Computed values

optB88-vdW predicts that a 2D sheet of PtS₂ (platinum disulfide) [P3̄m1] (1 layer thick) has an average electron effective mass of 0.39 m0.
GGA-PBEsol predicts that Cs2AgInCl2F4 [I4/mmm] has an average electron effective mass of 0.45 m0.
GGA-PBEsol gives Ge2Bi2S5 [Cm] an average electron effective mass of 0.20 m0.
GGA-PBEsol gives WMoNa₄O₈ [F4̄3m] (remark: doubtful) an average electron effective mass of 6.91 m0.
GLLB-SC gives BaSbCl [Cc] an average electron effective mass of 0.35 m0.
r2SCAN+D4 gives a 2D sheet of LiO₄I [I4₁/a] (4-layer) an average electron effective mass of 0.75 m0.
r2SCAN meta-GGA predicts that Lu₂Y₂SO₅ [C2] (remark: doubtful) has an average electron effective mass of 0.45 m0.
vdW-DF-C09 predicts that Zn₄Mg₂S₃Te₃ [Cm] has an average electron effective mass of 0.18 m0.
PBE+D3(BJ) gives ordered Mg₀.₅Zn₀.₅Cl₂ [C2/m] an average electron effective mass of 0.47 m0.
r2SCAN+rVV10 predicts that a 2D sheet of alpha-vanadium pentoxide [Pmmn] (1 layer thick) has an average electron effective mass of 2.53 m0.
revPBE+D3 predicts that a 2D sheet of ordered InSe₀.₇₅S₀.₂₅ [C2/m] (1 layer thick) has an average electron effective mass of 0.21 m0.
optB88-vdW gives Al₂Fe₄NbTa [R3̄m] (remark: doubtful: the gap is so narrow that the bands may be inverted) an average electron effective mass of 0.24 m0.
PBE+D3(BJ) gives a 2D sheet of BiSb₃Se₃Te₃ [Cm] (1 layer thick) an average electron effective mass of 0.11 m0.
rev-vdW-DF2 gives Sn₂Hf₂S₃Se₅ [Cm] an average electron effective mass of 0.76 m0.
SCAN predicts that SnGeS₂Se₂ [Pm] has an average electron effective mass of 0.45 m0.
rev-vdW-DF2 predicts that a 2D sheet of rhombohedral chromium(III) chloride (1 layer thick) (remark: doubtful) has an average electron effective mass of 3.22 m0.
r2SCAN meta-GGA gives SnGeSi₂O₈ [P1] an average electron effective mass of 0.69 m0.
GGA-PBE gives Ba2ZrSnO6 [Fm-3m] an average electron effective mass of 0.45 m0.
PBE+SOC predicts that 2H-tungsten ditelluride has an average electron effective mass of 0.42 m0.
r2SCAN+D3(BJ) predicts that a 2D sheet of ordered Sn₀.₅Ge₀.₅S₂ [I4₁/a] (3-layer) has an average electron effective mass of 0.25 m0.
PBE+D3(BJ) gives Cu2ClI [Pmc21] an average electron effective mass of 0.16 m0.
DFT-LDA gives a 2D sheet of ordered Sn₀.₅Ge₀.₅Se [Pmc2₁] (2-layer) an average electron effective mass of 0.35 m0.
rSCAN gives Ge₂PBr [Pmn2₁] (remark: doubtful) an average electron effective mass of 0.42 m0.
rVV10 gives a 2D sheet of ordered Sn₀.₅Ge₀.₅F₂ [P2₁] (1 layer thick) (remark: doubtful) an average electron effective mass of 2.29 m0.